Calculated properties

C (space group Fd-3m) was studied in HSE06+BSE, where its refractive index at 589 nm with excitons equals 2.504. Experimentally, C (Fd-3m) has a refractive index of 2.4 (diamond, visible).
Within HSE06+BSE, ScGa2N3 (space group #44) is found to have a refractive index at 589 nm with excitons of 2.522.
AlGaN2 (space group P4/mmm) (3 + 3 superlattice) was studied in HSE06+BSE, where its refractive index at 589 nm with excitons equals 2.434.
Within HSE06+BSE, MgAl2O4 spinel (space group Fd-3m) (-1.2% uniaxial strain along [111]) is found to have a refractive index at 589 nm with excitons of 1.774. Experiment gives unstrained MgAl2O4 (spinel, Fd-3m) a refractive index of 1.719 (ceramic, at 546 nm).
Within HSE06+BSE, FrInS2 (space group #15) is found to have a refractive index at 589 nm with excitons of 2.228.
Within HSE06+BSE, BaMg2S3 (space group #164) is found to have a refractive index at 589 nm with excitons of 2.575.
ZnGeO3 (space group C2/c) was studied in G0W0+BSE, where its refractive index at 589 nm with excitons equals 1.898.
Lu2O2Se (space group P-3m1) (on the lattice of Y2O2Se) was studied in HSE06+BSE, where its refractive index at 589 nm with excitons equals 2.407.
NH4At (space group #44) was studied in HSE06+BSE (remark: doubtful: the result may have an error that comes from the set-up or the analysis), where its refractive index at 589 nm with excitons equals 1.712.
Within HSE06+BSE, Ra2LaSbO6 (space group #148) (under uniaxial strain of +0.75% in the [11-20] direction) is found to have a refractive index at 589 nm with excitons of 2.128.
cubic aluminum phosphide (under uniaxial strain of +1% in the [110] direction) was studied in HSE06+BSE, where its refractive index at 589 nm with excitons equals 3.105. Experimentally, unstrained AlP (F-43m) has a refractive index of 2.95 (at the band-gap energy).
CaAl2O4 (monocalcium aluminate) (space group #11) ((001)-plane biaxial strain: -0.8%) was studied in HSE06+BSE, where its refractive index at 589 nm with excitons equals 1.835. In the lab, unstrained CaAl2O4 (P21/c) shows a refractive index of 1.643 (at 589 nm, single value).